DFT results

Task: estimate the HSE12 result for MgZnYSi2 (Pmmm) (remark: doubtful: the cell and its end members may not have kept one structure).
Answer: energy of mixing from Mg2YSi2 and Zn2YSi2 in the P4/mmm structure -11.74 meV/atom